| Compound | Space group | Case | Theory | p-projected spin magnetization within the atom's PAW sphere [electrons] |
|---|---|---|---|---|
| theta-Al2O3 | - | oxygen divacancy, charge -1, spin 1/2, on the O site with 3 Al at a mean 1.83 Å and the O site with 3 Al at a mean 1.79 Å, about C1 symmetry, nucleus: O with 4 Al at 1.84 to 2.00 Å, 4.42 Å from the atom with the most spin | HSE06 | 0.014 |
| monoclinic HfO2 | P2_1/c, monoclinic | silicon-on-hafnium substitution paired with a tantalum-on-hafnium substitution, charge 0, spin 1/2, about C1 symmetry, nucleus: O with 1 Si at 1.67 Å and 2 Hf at 2.11 to 2.17 Å, 1.67 Å from the atom with the most spin | HSE06 | 0.041 |